| Compound | System | Functional | Energy relative to the unstrained cell [meV/atom] | Mean in-plane stress, positive in tension [GPa] |
|---|---|---|---|---|
| tetragonal lanthanum niobate | +1.6% biaxial strain in the (001) plane | MACE-MPA-0 (machine-learned potential) | 4.810 | 3.236 |